DFT results

## Sc2TaNbO8 (#82), -3% biaxial strain in (001), no Poisson relaxation
r2SCAN meta-GGA results
remark: doubtful
strain-induced change in total energy: 33.22 meV atom⁻¹

## InAl4As4Sb (#44), uniaxially strained by -1.2% along [100]
MACE-MPA-0 (machine-learned potential) results
strain-induced change in total energy: 0.900 meV atom⁻¹
σ_uniaxial (tensile > 0): -0.941 GPa